Na$_{2}$POF$_{5}$ (Imm2) was studied in HSE, where its minimum optical phonon frequency ω$_{min}$ at the Γ point (imaginary modes negative) equals -67.49 cm^-1. Within r²SCAN, LiInSSe (I2$_{1}$2$_{1}$2$_{1}$) (+1.5% uniaxial strain along [100]) (remark: without LO-TO splitting) is found to have an ω$_{max}$(Γ) of 350 cm^-1. WNi$_{3}$MgZn (I4/mmm) was studied in GGA-PBEsol, where its enthalpy of formation equals -0.1 eV atom⁻¹. NaSrP (F$\bar{4}$3m) was studied in DFT-LDA, where its atomic volume equals 27 Å^3/atom. Within HISS, Mg2CdZnO4 (Cm) (+0.5% biaxial strain in the (001) plane) is found to have a theoretical bandgap of 3.8 eV. Within PET-OMat-S (machine-learned potential), ordered AlAs$_{0.25}$Sb$_{0.75}$ (P3m1) (-1.5% uniaxial strain along [0001]) is found to have an atomic volume of 28 Å^3/atom. Within r²SCAN, Ba$_{3}$OS$_{2}$ (P$\bar{3}$m1) is found to have an atomic volume of 29 Å^3/atom. HfGeAs (P4/nmm) was studied in GGA-PBEsol, where its electronic density of states near the Fermi level (within about 0.2 eV) equals 0.342 states/eV per atom, its G$_{H}$ equals 78.88 GPa, its modulus of elasticity (Hill average) equals 195.6 GPa, its C11 equals 234.3 GPa, its C12 equals 75.84 GPa and its C13 equals 64.50 GPa. Within GGA-PBEsol, SrCdBiF (P4/nmm) (+2% uniaxial strain along [110]) is found to have an atomic volume of 24 Å^3/atom. SrEuAu$_{2}$P$_{2}$ (Imm2) was studied in SOGGA, where its electronic density of states near the Fermi level (within about 0.4 eV) equals 1.341 states/eV per atom, its spin polarization ratio near the Fermi energy equals 87.34 % and its largest on-site spin moment equals 6.546 Bohr magnetons. Ba$_{3}$GeO$_{5}$ (P$\bar{4}$3m) was studied in LDA (VWN), where its theoretical min. direct gap equals 2.315 eV. Within DFT-LDA, Pt2PdSi (Fmmm) (on the lattice of Pt2PdAl) is found to have a theoretical bandgap of 0.0 eV.